## ZnLi2GeS4 (space group Pc)
r²SCAN + spin-orbit coupling results
energy separation between the VBM and the split-off band: 0.076 eV
VB spin splitting: 0.00 meV
CB spin splitting: 3 meV

## Fr3H2I (space group P-3m1)
r²SCAN + spin-orbit coupling results
VB spin splitting: 0.00 meV
coefficient α of the SOC-induced valence-band spin splitting: 0.00 eV Å
CB spin splitting: 0.00 meV
CB spin-splitting coefficient α: 0.00 eV Å